Calculated properties

When Hf3Zr3Pt4Ni2 (Pm) (1 + 1 superlattice) is calculated with SevenNet-l3i5 (machine-learned potential), the formation energy is -0.91 eV/atom.
When a nanosheet of ordered In0.5Ga0.5Se (parallel-stacked bilayer, Se on top of Se) is calculated with r²SCAN+D3(BJ), the lattice constant a is 3.874 Å, the mean distance to the nearest neighbour is 2.555 Å, the height between the outermost atoms is 14.03 Å and the spacing of the two layers' centres is 8.953 Å.
We ran PET-OMat-S (machine-learned potential) on rhombohedral CrGeO2 (R-3m) and found that its elastic constant C44 is 37.39 GPa, its highest zone-centre vibration of the computed cell is 591.8 cm⁻¹, its Poisson's ratio (Hill average) is 0.297, its longitudinal speed of sound in a polycrystal is 6.424 km/s, its transverse speed of sound in a polycrystal is 3.454 km/s and its elastic Debye temperature is 494.8 K.
When SrPt2Ge (R-3m) is calculated with DFT (PBEsol), the formation energy is -0.69 eV/atom.